| Crystal | Symmetry | Functional | Mean distance from As to its 5 nearest neighbours [Å] |
|---|---|---|---|
| As1 Bi6 Sb3 Se4 | P1 | DFT (PBEsol) | 2.956 |